Crystal; Space group; Functional; Result
RhPdAl4; C2/m; r²SCAN; V/N 14.3 Å3/atom
Sr3Mg2Au4; C2/m; r²SCAN; "absorption cross section per particle volume (C_abs/V) for a small sphere immersed in water, 400 to 700 nm 38 μm²/μm³; absorption cross section per particle volume (C_abs/V) for a small sphere immersed in water, 700 to 1350 nm 5.9 μm²/μm³"
Ba2Se3; I41md; r2SCAN+rVV10; VB1–VB2 splitting 0.27 eV
CsAgThS3; Cmcm; r2SCAN+rVV10 shifted to the HSE06 gap; "long-wavelength refractive index 2.29; high-frequency dielectric constant 5.24; index of refraction at 589 nm 2.41; birefringence Δn at long wavelengths 0.168; refractive-index anisotropy at 589 nm 0.209; Abbe's number 14"